Computed values

monoclinic HfO2 [P21/c], F on O's site next to Sc on Hf's site, charge +1, spin 1/2, on the O site with 3 Hf at a mean 2.08 Å, about C1 symmetry, nucleus: Sc with 6 O at 2.09 to 2.21 Å and 1 F at 2.19 Å, part of the defect, 2.16 Å from the atom with the most spin by PBEsol on HSE06 geometries => site spin magnetisation (Voronoi-cell integration) -0.005 electrons